First-principles data

DFT-HSE06 predicts that Ge_P (site 4 of 5) in B6 P5 Sb1 [Cm] (on 1 of 10 sublattice sites) has a calculated widest gap near the Fermi level of 0.798 eV and a calculated gap between filled and empty levels of 0.000 eV.